DFT results

compound; symmetry; functional; result
orthorhombic Sc3 Y13; Amm2, orthorhombic; r2SCAN meta-GGA; "J_s 0.25 T; Fermi-level spin polarization -2 %"
hexagonal Mn1 Nb2 Ni3; P63/mmc, hexagonal; r2SCAN meta-GGA; "J_s 0.38 T; Fermi-level spin polarization 30 %"
CoRhAs2; P21/m; r2SCAN meta-GGA; "J_s 0.14 T; Fermi-level spin polarization 36 %"
Ba5Eu; Cmmm; r2SCAN meta-GGA; "J_s 0.26 T; Fermi-level spin polarization 2 %"
tetragonal Al2 In1 Sc9; P4/mmm, tetragonal; r2SCAN meta-GGA; "J_s 0.23 T; Fermi-level spin polarization 60 %"
tetragonal Fe8 Mn1; I4/mmm, tetragonal; r2SCAN meta-GGA; "J_s 1.84 T; Fermi-level spin polarization -54 %"
monoclinic EuI2·2H2O; C2/c, monoclinic; r2SCAN meta-GGA; J_s 0.51 T
rhombohedral Co5 La2 Zn12; R-3m, rhombohedral; r2SCAN meta-GGA; "J_s 0.34 T; Fermi-level spin polarization -25 %"